otherwise H-covered Si(110), band of the bend of SiH bonded to three Si (4 modes per cell) at the reacting site before the step AsH3(g) → AsH2* + H* (at two bonded surface atoms (bare Si and bare Si)), 1.3 nm² cell; rev-vdW-DF2; intensity-weighted band center in the harmonic approximation: 603 cm-1
W segregated to the coincidence interface between Mo(110) and Ru(0001), one solute atom per 1.05 nm², matched at 15:16 surface cells, rotated by 24.7°, Ru strained by 3% and 0.9%; DFT (PBEsol) (remark: not checked against measurements; an idealized interface, with no sites tried inside the Ru); segregation energy at the most stable site, relative to a substitutional site in bulk Mo (negative = favorable segregation): 0.01 eV
gas-phase dissociative ionization e⁻ + Me2C=CH2 → CH3C(CH2)2 + H⁺ + 2 e⁻, parent molecule: isobutene; ωB97M-V//ωB97X-D3(BJ); 0 K thermochemical threshold energy: 17.22 eV
reaction Cu(acac)2(g) + 4 Al(C2H5)3(g) → CuAl2(s) + 2 Al(C2H5)2(acac)(g) + 8 C2H4(g) + 4 H2(g), acac: acetylacetonate; optB88-vdW//rev-vdW-DF2 (remark: this method missed its lab check, putting depositions too far uphill); reaction energy (electronic): 1.39 eV; reaction free energy at 200 °C with each gas at 1 bar: -4.94 eV; reaction free energy at 300 °C with each gas at 1 bar: -6.03 eV; reaction free energy at 400 °C with each gas at 1 bar: -7.12 eV
gas-phase reaction [GaBr]2 → 2 GaBr; ωB97M(2)//PBE0-D3(BJ); dissociation enthalpy at 298 K: 58.6 kJ/mol
the gas-phase silylation AlCl3 + Si2H6 → Al(SiH3)Cl2 + SiH3Cl; ωB97M-V//ωB97X-D3(BJ) (remark: not checked against measurements; part of the path wasn't followed, so the barrier may be higher); activation enthalpy ΔH‡ at 298 K for the singlet pathway from isolated reactants: 112.7 kJ/mol
reaction Ti(CH3)(NH3)Cp2* → Ti(CH3)(NH2)Cp2* + H* on N/Ti-terminated TiN(100); optB88-vdW//rev-vdW-DF2 (remark: the same calculation in rev-vdW-DF2 missed its lab check); Ea from the adsorbed reactant: 0.59 eV
InGaZnO4 (amorphous), O atom (bonded to 1 In, 1 Ga and 1 Zn; 2.06 Å from the defect) at interstitial H (charge -1; as a hydroxyl; nearest metals Ga at 2.4 Å, Zn at 2.7 Å, In at 2.7 Å, Ga at 2.9 Å and Ga at 3.0 Å); r2SCAN meta-GGA (remark: such values missed their lab check; a learned potential made the glass; metals trap two of the electrons, and in HSE06 such forms are almost never as stable as charge +1; includes a lasting rearrangement of the glass); ¹⁷O quadrupolar coupling constant C_Q: 4.07 MHz; EFG tensor asymmetry: 0.49
orthorhombic Si2N2O (space group Cmc21), Mn(i), in the lowest form on its migration path; r2SCAN meta-GGA (remark: the supercell may bias an open shell's anisotropy; not checked against measurements); lowest principal value of the defect elastic dipole, q = +2, Fermi energy at the valence-band maximum (expansion positive): -10.0 eV; intermediate principal value of the elastic dipole tensor (positive = expansive) for charge state +2, Fermi level at the VBM: -8.8 eV; P_max(q = +2, EF = E_VBM), largest eigenvalue of the elastic dipole tensor (positive = expansion): -6.8 eV
RuAl (space group Pm-3m), Cu on Ru's site; r2SCAN meta-GGA; relaxation volume in a 216-site supercell: -0.8 Å^3; nearest defect atom–Al distance: 2.64 Å; Bader charge of the Cu defect atom: -0.71 e
non-crystalline Ga-Zn oxide of metal composition Ga:Zn = 2:1, Ga atom (neighbours O at 1.80, 1.82, 1.87 and 1.91 Å; nearest metal Ga at 3.20 Å; 4.25 Å from the defect) at an O vacancy (charge +1; the missing O was bonded to 2 Ga and 1 Zn; nearest metals Zn at 1.9 Å, Ga at 1.9 Å, Ga at 2.5 Å, Ga at 3.1 Å and Ga at 3.2 Å); HSE06 on r2SCAN geometries (remark: a learned potential made the glass; this form is never the stable one in HSE06); s-channel spin population in the atom's projector augmented-wave sphere: 0.003 electrons; p-electron spin moment of the atom within its PAW sphere: 0.004 electrons; d spin density integrated over the atom's PAW sphere: 0.001 electrons
cubic BN, P(B), charge +1, 1 unpaired electron, no free-carrier scattering; PBEsol (partly with r2SCAN force constants) + T-matrix and Boltzmann transport (remark: the same calculation in r2SCAN missed its lab check on dopants that give free carriers; the defect's scattering is probably a little low; leaves out scattering by the defect's spin or reorientation); defect density required to reduce the lattice thermal conductivity by 10% at 300 K: 6.9e+18 cm⁻³; defect density required to reduce the lattice thermal conductivity by 50% at 300 K: 1.2e+20 cm⁻³
gaseous SbOBr⁺, doublet, cation of: bromooxoantimony; ωB97X-D3(BJ); Hirshfeld atomic charge of Sb: 0.94 e; Hirshfeld atomic charge of O: -0.09 e; Hirshfeld atomic charge of Br: 0.15 e; Hirshfeld spin population ρ_spin(Sb): 0.00; Hirshfeld spin population ρ_spin(O): 0.93; Hirshfeld spin population ρ_spin(Br): 0.08
gas-phase reaction Al(vinyl)Cl2 → AlHCl2 + C2H2; ωB97M-V//PBE0-D3(BJ) (remark: not checked against measurements); ΔH^‡(298 K), single step: 207.9 kJ/mol; one-step Gibbs energy of the transition state relative to the reactants at 298 K and 1 bar: 210 kJ/mol; one-step Gibbs energy of the transition state relative to the reactants at 500 K and 1 bar: 210 kJ/mol; one-step Gibbs energy of the transition state relative to the reactants at 700 K and 1 bar: 210 kJ/mol
InF3(01-12), reaction In* + 3 F* + 2 HCl(g) → In vacancy + InFCl2(g) + 2 HF(g) at a top In atom (originally bonded to 6 F), 1.17 nm² cell; r2SCAN+rVV10 (remark: this method missed its lab check on which materials etch); overall reaction energy per removed atom: 3.82 eV
wz-ZnO:Li,Al with 4.17% Li and 4.17% Al as percentages of all cation sites, stress-free, one quasi-random Zn44Li2Al2O48 cell; DFT-LDA (remark: the same calculation in r2SCAN+rVV10 missed its lab check); ε∞ perpendicular to c: 4.71; electronic dielectric constant along [0001]: 4.78